First-principles data

Within r²SCAN, the (010) face of Mn1 Ni2 P2 Sc1 (Pmc2_1, No. 26) (t_film = 13.7 Å) (remark: doubtful: it includes the strain energy of another functional's geometry) is found to have a surface energy of 1.87 J/m2.
Within PBEsol, the (11-20) surface of MoSiC2 (P63mc) (7.7 Å film) (remark: doubtful: it includes the strain energy of another functional's geometry) is found to have a surface energy of 2.21 J/m2.
The (110) face of Nb1 Ru2 Ti1 (Fm-3m, No. 225) (t_film = 8.7 Å) was studied in PET-OMAD-S (machine-learned potential), where its surface energy equals 2.21 J/m2.
Within SCAN, the (110) face of tetragonal silver gallium disulfide (t_film = 6.1 Å) (remark: doubtful: it includes the strain energy of another functional's geometry) is found to have a surface energy of 0.49 J/m2.
Within MACE-MPA-0 (machine-learned potential), the (110) face of Cu1 Ni1 Ru1 (I4mm, No. 107) (t_film = 5.5 Å) is found to have a surface energy of 2.05 J/m2.
The (110) face of CsCl-type caesium iodide (t_film = 12.7 Å) was studied in rSCAN (remark: doubtful: it includes the strain energy of another functional's geometry), where its surface energy equals 0.13 J/m2.
Within MACE-MPA-0 (machine-learned potential), the (11-20) surface of HfZr2NbN4 (P-6m2) (7.7 Å film) is found to have a surface energy of 2.15 J/m2.
The (110) face of Co1 Si1 V1 (F-43m, No. 216) (t_film = 7.7 Å) was studied in r²SCAN, where its surface energy equals 2.95 J/m2.
Within PBE, the (110) surface of SrCaPCl (P4/mmm) (9.1 Å film) (remark: doubtful: it includes the strain energy of another functional's geometry) is found to have a surface energy of 0.28 J/m2.
The (110) face of bcc columbium (t_film = 4.6 Å) was studied in SevenNet-l3i5 (machine-learned potential), where its surface energy equals 1.88 J/m2. Experimentally, Nb (Im-3m) has a mean surface energy of 2.1 J/m² (high temperature, printed temperature unit doubtful).
The (100) face of C1 Ge1 Si2 (Pmn2_1, No. 31) (t_film = 5.0 Å) was studied in PET-OMat-S (machine-learned potential), where its surface energy equals 0.91 J/m2.
The (11-20) face of K4 P2 Zn1 (R-3m, No. 166) (t_film = 8.4 Å) was studied in PBEsol, where its surface energy equals 0.34 J/m2.